K2DySbTe4 (P2/m)
functional: r²SCAN+rVV10
distance to the next valence band: 0.25 eV

Tl2BiP2S7 (C2/c)
functional: r²SCAN+rVV10
distance to the next valence band: 0.00 eV